Calculated properties

pristine Si₀.₅Ge₀.₅(100) with buckled dimers in a p(2×2) arrangement, surface Si atom (bonded to 3 Ge, and to Cl of the adsorbate; 0.5 Å below the adsorbate-free surface's top heavy atom) beside reacted BCl3 (split into BCl2 (on Ge) and Cl (on Si)), coverage 0.82 per nm² by r2SCAN+rVV10 (remark: one random arrangement of the alloy; other products may be lower) → minimum bond distance r_min(Si–Ge) 2.39 angstrom, largest bonded Si–Ge distance 2.46 angstrom, surface–adsorbate Si–Cl bond length 2.08 angstrom